First-principles data

Crystal  Symmetry  System  Functional  Remark  Bulk elastic modulus [GPa]  experiment
MgCdHgS3  C222_1  -  PBEsol  -  60  -
C14H24Pb2  C2/m  -  PET-MAD-S 1.6+D3(BJ) (machine-learned potential)  -  9  -
PtCo2Ge2  P4/mbm  -  MACE-MPA-0 (machine-learned potential)  -  168  -
Ti2CrAg  P4/mmm  on the lattice of Zr2CrAg  MACE-MPA-0 (machine-learned potential)  doubtful: it relaxed to a cell whose proportions differ from the given one's by over 8%  38  -
Sc2CuGa3  P3m1  -  r2SCAN  -  94  -
SrLi6Zn4  P-6m2  on the lattice of SrMg6Zn4  MACE-MPA-0 (machine-learned potential)  -  15  -
Cu3IrCd8  Pm-3m  -  HISS  -  63  -
In5Ga3P8  C2/m  -  r2SCAN  -  83  -
Al3Te2  R-3m  -  MACE-MPA-0 (machine-learned potential)  -  42  -
Ir3Zn4  R-3m  -  PET-OMat-S (machine-learned potential)  -  158  -
NaInMoF6  P312  cell parameters taken from NaInTiF6  PBEsol  -  26  -
BaYRe4P4  P4/mmm  at 3 GPa  PBEsol  -  129  -
CsLiZrF6  P-31c  -  PET-MAD-S 1.6+D3(BJ) (machine-learned potential)  -  28  -
TiAu8  I4/mmm  -  MACE-MPA-0 (machine-learned potential)  -  130  -
GaS2  P-1  -  r2SCAN+D3(BJ)  -  26  -
Sc4Ag2InAl  R-3m  -  PET-OMat-S (machine-learned potential)  -  75  -
Hf2GaN  R-3m  -  MACE-MPA-0 (machine-learned potential)  -  143  -
Ir2Ni4Ga2C  P4/mmm  -  MACE-MPA-0 (machine-learned potential)  -  191  -
Sr2OTe  P4/nmm  -  r2SCAN  -  47  -
Ag2TiCl6  R-3  cell parameters taken from Ag2ZrCl6  r2SCAN+D3(BJ)  -  14  -
Pb4SSe2Te  P2/m  -  PET-OMAD-S (machine-learned potential)  -  48  -
Y2Cd3Si2  C2/m  on the lattice of Y2Al3Si2  PBEsol  -  127  -
WSi  P4/nmm  -  PBEsol  -  255  -
TiV3C3  R3m  -  PET-MAD-S 1.6 (machine-learned potential)  -  205  -
La3CuTiS7  P6_3  -  SevenNet-0 (machine-learned potential)  -  52  -
Sc2HfO  P6_3/mmc  -  MACE-MPA-0 (machine-learned potential)  -  119  -
In8P2As4BiSb  I-42m  -  PET-OMat-S (machine-learned potential)  -  45  -
PbZrO3  R-3  -  PET-OMat-S (machine-learned potential)  -  36  PbZrO3 (orthorhombic (I), Pbam): bulk modulus 154 GPa (Birch-Murnaghan fit with K' fixed at 4, high-pressure X-ray diffraction)
CaO  Pm-3m  -  AFQMC  -  120  bulk modulus 130 GPa (B2, 298 K, high-pressure phase, extrapolated to zero pressure, X-ray compression)
CoAu5  P4/mmm  -  MACE-MPA-0 (machine-learned potential)  -  139  -
Y3Mn2In3  P-62m  -  SevenNet-l3i5 (machine-learned potential)  doubtful: it relaxed to a cell whose proportions differ from the given one's by over 8%  55  -
B7AlAs2Sb6  Pm  -  PET-MAD-S 1.6 (machine-learned potential)  -  97  -